Calculated properties

- HfCoNiSi<sub>2</sub> in P4<sub>2</sub>/mmc: GGA-PBEsol E<sub>form</sub> -0.82 eV per atom
- GeTe (germanium(II) telluride) in P6<sub>3</sub>/mmc, cell parameters taken from SnTe: optB86b-vdW average electron effective mass 0.13 m_e